{"formula": "cubic antiperovskite AuCa3N", "case": "at: M", "xc": "PBEsol, harmonic", "GGA-PBEsol frequency ω of the lowest phonon branch at q = M (imaginary values listed as negative) [1/cm]": -32}